Q: What does r²SCAN give for Sr4CaSi3 (I4/mcm)?
A: The D_calc is 3.14 g/cm³, the decomposition energy ΔE_d (compound minus competing phases) is 10 meV/atom, the cohesion energy is 3.41 eV per atom and the electronic DOS g(E_F) is 0.15 per eV per atom.

Task: estimate the r²SCAN result for TiMo(PO4)3 (Cc).
Answer: D_calc 3.06 g/cm³, decomposition energy ΔE_d (compound minus competing phases) 22 meV/atom and cohesion energy 5.69 eV per atom

Task: estimate the PBEsol result for TbCuAs2 (P4/nmm).
Answer: D_calc 8.53 g/cm³, decomposition energy ΔE_d (compound minus competing phases) -50 meV/atom and electronic DOS g(E_F) 0.22 per eV per atom

Q: What does r2SCAN+rVV10 give for GaAlP2 (P-4m2)?
A: The D_calc is 3.25 g/cm³, the decomposition energy ΔE_d (compound minus competing phases) is 4 meV/atom and the cohesion energy is 4.09 eV per atom.

Q: What does optB86b-vdW give for As3Se2 (R-3m)?
A: The D_calc is 5.75 g/cm³, the decomposition energy ΔE_d (compound minus competing phases) is 49 meV/atom and the electronic DOS g(E_F) is 0.47 per eV per atom.

Q: What does r2SCAN+rVV10 give for Ra2PrInTe5 (Cmc2_1)?
A: The D_calc is 6.39 g/cm³ and the decomposition energy ΔE_d (compound minus competing phases) is -18 meV/atom.

Q: What does r2SCAN+U give for KFeF4 (Cmcm)?
A: The D_calc is 3.10 g/cm³ and the decomposition energy ΔE_d (compound minus competing phases) is -13 meV/atom.

Q: What does r²SCAN give for Y3Mg5 (Cmmm)?
A: The D_calc is 3.04 g/cm³, the decomposition energy ΔE_d (compound minus competing phases) is 22 meV/atom, the cohesion energy is 2.70 eV per atom and the electronic DOS g(E_F) is 0.69 per eV per atom.

Task: estimate the r²SCAN result for Ba2MgCd6 (P-3m1).
Answer: D_calc 6.25 g/cm³, decomposition energy ΔE_d (compound minus competing phases) 50 meV/atom, cohesion energy 1.62 eV per atom and electronic DOS g(E_F) 0.71 per eV per atom

Task: estimate the r²SCAN result for TaCo2Al5 (I4/mmm).
Answer: D_calc 6.68 g/cm³, decomposition energy ΔE_d (compound minus competing phases) 25 meV/atom, cohesion energy 4.85 eV per atom and electronic DOS g(E_F) 0.14 per eV per atom

Task: estimate the r2SCAN+rVV10 result for Na3VOS3 (Pnma).
Answer: D_calc 2.34 g/cm³, decomposition energy ΔE_d (compound minus competing phases) -24 meV/atom and cohesion energy 4.12 eV per atom

Task: estimate the r2SCAN+U result for Sr2Co(SO3)3 (P-1).
Answer: D_calc 3.68 g/cm³ and decomposition energy ΔE_d (compound minus competing phases) 161 meV/atom